First-principles data

Compound & Space group & Method & Remark & net magnetization [Bohr magnetons per atom] \\
\hline
monoclinic Sr$_2$SiO$_4$ & - & r2SCAN0 & - & 0.00 \\
ZrGeO$_4$ & I4$_1$/amd & r²SCAN & - & 0.00 \\
Ag$_8$Cd$_3$Sn$_4$VSe$_{12}$S$_4$ & Cm & r2SCAN+rVV10 & the magnetic order is undecided & 0.00 \\
Zr$_3$Rh & I$\bar{4}$2m & r²SCAN & the magnetic order is undecided & 0.07 \\
SrZr$_3$O & Cmcm & r²SCAN & the magnetic order is undecided & 0.04 \\
Zr$_3$NbO & Pm$\bar{3}$m & r2SCAN+rVV10 & - & 0.00 \\
Ti$_6$PdGe & Pm$\bar{3}$ & r²SCAN & the magnetic order is undecided & 0.07 \\
Y2Ni12As7 & P-6 & r2SCAN+rVV10 & - & 0.00 \\
A15 Ta$_3$Au & Pm$\bar{3}$n & r2SCAN+rVV10 & the magnetic order is undecided & 0.11 \\
ordered CdTe$_{0.25}$S$_{0.75}$ & P$\bar{4}$3m & r²SCAN & - & 0.00 \\
Al$_{15}$Ge$_{16}$VO$_{48}$ & P312 & r²SCAN & the magnetic order is undecided & 0.03 \\
CrVO4-type FePO$_4$ & - & HSE06 & - & 0.00 \\
Na$_5$BiO$_5$ & C2/m & r²SCAN & - & 0.00 \\
Ag8In8Te15Se & C2 & HSEsol & - & 0.00 \\
Hf$_2$CuGa$_3$ & Cm & r2SCAN+rVV10 & - & 0.00 \\
AlB2-type ThNi$_2$ & - & GGA-PBEsol & - & 0.00 \\